Simulation summary

At the DFT (PBE) level, ordered Sn0.5Si0.5O2 (P-42_1m, no. 113) (+0.75% biaxial strain in the (001) plane) shows a strain normal to the (001) plane of -0.409 %.
At the DFT (PBEsol) level, ordered Sn0.25Si0.25Ge0.5 (I-42d, no. 122) (-3% biaxial strain in the (001) plane) shows a strain normal to the (001) plane of 2.527 %.
According to DFT (PBE), chalcopyrite-type LiN2P (-1% biaxial strain in the (001) plane) has a strain normal to the (001) plane of 1.099 %.
At the DFT (PBEsol) level, γ-Nb4N3 (I4/mmm) (+1% biaxial strain in the (001) plane) shows a strain normal to the (001) plane of -0.413 %.
According to DFT (PBE), Cs3F7Ti (P4/mbm, no. 127) (-2.4% biaxial strain in the (001) plane) has a strain normal to the (001) plane of 2.168 %.
At the DFT (PBEsol) level, AgCl6Cs2Sc (P4/mmm, no. 123) (+1.5% biaxial strain in the (001) plane) shows a strain normal to the (001) plane of -1.157 %.
At the DFT (PBEsol) level, Gd2MoO8Si (I-4, no. 82) (+0.75% biaxial strain in the (001) plane) shows a strain normal to the (001) plane of -0.631 %.
According to DFT (r2SCAN), Al4Ba (I4/mmm, no. 139) (+3% biaxial strain in the (001) plane) has a strain normal to the (001) plane of -1.939 %.
At the DFT (PBEsol) level, rutile-type zirconia (+0.5% biaxial strain in the (001) plane) shows a strain normal to the (001) plane of -0.321 %.
At the DFT (PBE) level, LuO8Si2Ta (I-4, no. 82) (-1.2% biaxial strain in the (001) plane) shows a strain normal to the (001) plane of 1.136 %.
At the DFT-LDA level, magnesium orthotitanate (P4_122, no. 91) (-3% biaxial strain in the (001) plane) shows a strain normal to the (001) plane of 3.455 %.
According to DFT (PBE), O4TiW (I-4m2, no. 119) (+1% biaxial strain in the (001) plane) has a strain normal to the (001) plane of -0.351 %.
At the DFT (r2SCAN) level, AlNbRu6 (P4/mmm, no. 123) (+1.2% biaxial strain in the (001) plane) shows a strain normal to the (001) plane of -1.645 %.
At the rev-vdW-DF2 level, alpha-lead(II) oxide (-0.5% biaxial strain in the (001) plane) shows a strain normal to the (001) plane of 0.820 %.
At the DFT (PBE) level, Ni5Pd3 (I4/mmm, no. 139) (-1% biaxial strain in the (001) plane) shows a strain normal to the (001) plane of 1.292 %.
According to DFT (PBEsol), Bi2SrV (I4/mmm, no. 139) (-1% biaxial strain in the (001) plane) has a strain normal to the (001) plane of 1.133 %.
According to DFT-LDA, AlNbO6Pb2 (P4/mmm, no. 123) (+1% biaxial strain in the (001) plane) has a strain normal to the (001) plane of -0.757 %.
At the DFT (r2SCAN) level, Ga3S4Sb (I4/mmm, no. 139) (-3% biaxial strain in the (001) plane) shows a strain normal to the (001) plane of 2.198 %.
At the DFT (PBE) level, ordered Si0.5Ge0.25Sn0.25 (P-4m2, no. 115) (+1.5% biaxial strain in the (001) plane) shows a strain normal to the (001) plane of -1.159 %.
At the DFT (PBEsol) level, CdKSb (P4/nmm, no. 129) (-1% biaxial strain in the (001) plane) shows a strain normal to the (001) plane of 0.780 %.
According to DFT (r2SCAN), ordered Sc0.6Ga0.2Al0.2N (I4mm, no. 107) (-0.75% biaxial strain in the (001) plane) has a strain normal to the (001) plane of 0.545 %.
According to DFT (PBE), hollandite Ir4KO8 (I4/m, no. 87) (-2% biaxial strain in the (001) plane) has a strain normal to the (001) plane of 0.793 %.
At the DFT (PBEsol) level, rutile tungsten dioxide (+2.4% biaxial strain in the (001) plane) shows a strain normal to the (001) plane of -1.242 %.
According to DFT (PBEsol), C3TaTiV (I4mm, no. 107) (-1.6% biaxial strain in the (001) plane) has a strain normal to the (001) plane of 0.624 %.
According to DFT (r2SCAN), HfAgGa2 (P4/mmm) (+1.5% biaxial strain in the (001) plane) has a strain normal to the (001) plane of -1.315 %.
According to DFT (PBE), Al2LaO6Y (I-42m, no. 121) (+3% biaxial strain in the (001) plane) has a strain normal to the (001) plane of -2.050 %.
According to DFT (PBE), ordered Hf0.8Zr0.2C (I4/mmm, no. 139) (+0.75% biaxial strain in the (001) plane) has a strain normal to the (001) plane of -0.296 %.
At the DFT (PBEsol) level, CuAu-I ordered GaInAs2 (P-4m2) (+1% biaxial strain in the (001) plane) shows a strain normal to the (001) plane of -1.025 %.
At the DFT (PBEsol) level, Ca2Pb3Sn3 (P-4m2, no. 115) (+1.5% biaxial strain in the (001) plane) shows a strain normal to the (001) plane of -1.711 %.
According to DFT (PBE), Pb2ZrTiO6 (P4mm) (-1% biaxial strain in the (001) plane) has a strain normal to the (001) plane of 3.058 %.
According to DFT (PBEsol), Al2CuRh (P4/mmm, no. 123) (-2% biaxial strain in the (001) plane) has a strain normal to the (001) plane of 2.806 %.
According to DFT (r2SCAN), Pb2Pd (I4/mcm, no. 140) (+1% biaxial strain in the (001) plane) has a strain normal to the (001) plane of -0.930 %.